Simulation summary

formula	symmetry	functional	result
MgAg$_{2}$TiSe$_{4}$	I-4	DFT-PBEsol	elastic stiffness c13 50.48 GPa; elastic stiffness c33 63.08 GPa; elastic stiffness c44 11.20 GPa; Poisson's ratio from the Hill-averaged bulk and shear moduli 0.417; polycrystalline P-wave velocity 3.712 km/s; polycrystalline shear wave velocity 1.402 km/s
Fe4NiAl5	P4/mmm	DFT-PBEsol	elastic stiffness c13 138.2 GPa; elastic stiffness c33 287.5 GPa; elastic stiffness c44 144.5 GPa; highest spin moment of any atom 0.773 μ_B; Poisson's ratio from the Hill-averaged bulk and shear moduli 0.258; polycrystalline P-wave velocity 7.427 km/s
Sb$_{2}$S$_{2}$Te	R3m	PBEsol+D3(BJ)-ATM	elastic stiffness c13 34.81 GPa; elastic stiffness c33 65.93 GPa; elastic stiffness c44 39.80 GPa; Poisson's ratio from the Hill-averaged bulk and shear moduli 0.248
Ba2AgCu	R3m	DFT-PBEsol	elastic stiffness c13 8.79 GPa; elastic stiffness c33 21.82 GPa; elastic stiffness c44 5.07 GPa; Poisson's ratio from the Hill-averaged bulk and shear moduli 0.303; polycrystalline P-wave velocity 2.394 km/s; polycrystalline shear wave velocity 1.273 km/s